Simulation summary

1. Ti$_4$PtZn intermetallic [No. 123]: PBEsol C$_{33}$ 163.1 GPa, C$_{44}$ 103.4 GPa, Hill-averaged Poisson ratio 0.306, longitudinal sound velocity v$_l$ (polycrystalline) 5.353 km s⁻¹, S-wave velocity of the polycrystalline material 2.833 km s⁻¹, θ$_D$ from the mean sound velocity 377.2 K